DFT results

- cubic TaC [Fm-3m], vacancy-mediated Sn diffusion, on C's site, paired with a vacancy of C: r²SCAN net atomic charge of Sn from Bader analysis, lowest-energy state -0.66 e, magnetic moment of Sn in the lowest-energy state 0 Bohr magnetons, relaxation volume Ω_rel of the lowest-energy state 16.4 Å^3, shortest Sn-Ta distance in the lowest-energy state 2.52 Å, shortest Sn-C distance in the lowest-energy state 3.05 Å
- TiB2 [P6/mmm], Sn migration by the vacancy mechanism, on Ti's site, paired with a vacancy of Ti: r²SCAN net atomic charge of Sn from Bader analysis, lowest-energy state 1.40 e, magnetic moment of Sn in the lowest-energy state 0 Bohr magnetons, relaxation volume Ω_rel of the lowest-energy state 4.5 Å^3, shortest Sn-B distance in the lowest-energy state 2.35 Å, shortest Sn-Ti distance in the lowest-energy state 2.92 Å
- orthorhombic ZrSi2 [Cmcm], vacancy-mediated Sn diffusion, on Si's site, paired with a vacancy of Si, axes c < a < b: r²SCAN QTAIM (Bader) net atomic charge of Sn at the saddle point -0.27 e, local magnetic moment on Sn in the transition state 0 Bohr magnetons, relaxation volume ΔV_rel at the transition state 6.8 Å^3, d_min(Sn-Si) at the TS 2.71 Å, d_min(Sn-Zr) at the TS 2.86 Å
- orthorhombic Ni2Si [Pnma], additional atom of tin, having taken the site of one Si, which it pushed off: r²SCAN Bader charge on Sn 0.59 e, Sn site moment, m(Sn) 0 Bohr magnetons, relaxation volume ΔV_rel 27.8 Å^3, nearest Sn–Ni separation 2.43 Å, nearest Sn–Si separation 2.79 Å
- orthorhombic MoN [Pnma], vacancy-mediated Sn diffusion, on Mo's site, paired with a vacancy of Mo, axes b < c < a: r²SCAN (remark: a structure wasn't relaxed in its final electronic state) net atomic charge of Sn from Bader analysis, lowest-energy state 1.97 e, magnetic moment of Sn in the lowest-energy state 0 Bohr magnetons, relaxation volume Ω_rel of the lowest-energy state 0.1 Å^3, shortest Sn-N distance in the lowest-energy state 2.13 Å
- cubic RuTi [Pm-3m], vacancy-mediated Sn diffusion, on Ti's site, paired with a vacancy of Ti: r²SCAN net atomic charge of Sn from Bader analysis, lowest-energy state 0.35 e, magnetic moment of Sn in the lowest-energy state 0 Bohr magnetons, relaxation volume Ω_rel of the lowest-energy state -1.8 Å^3, shortest Sn-Ru distance in the lowest-energy state 2.68 Å, shortest Sn-Ti distance in the lowest-energy state 3.05 Å
- germanium (100) surface (2×1) whose dimers each carry one hydrogen atom and one OH group, with all the groups on the same side of the row, Sn atom (in C6H18N3Sn; bonded to 3 N, and to O of the surface) of the adsorbed product of the step O-H* + Sn(NMe2)4 → O-Sn(NMe2)3* + HNMe2, coverage 0.78 per nm²: r2SCAN on r2SCAN+rVV10 geometries (remark: the product may have lower forms; less sure, as electrons probably drifted into a level that the hole pulls down) Q_Bader of Sn (final state, incl. core-hole charge) 2.38 e, screening electrons gained by the adsorbate with the core hole (Bader count, which overstates charge transfer) 0.25
- TiSi2 [Cmcm], Sn migration by the vacancy mechanism, on Si's site, paired with a vacancy of Si, axes a < c < b: r²SCAN net atomic charge of Sn from Bader analysis, lowest-energy state -0.14 e, magnetic moment of Sn in the lowest-energy state 0 Bohr magnetons, relaxation volume Ω_rel of the lowest-energy state 4.3 Å^3, shortest Sn-Si distance in the lowest-energy state 2.63 Å, shortest Sn-Ti distance in the lowest-energy state 2.68 Å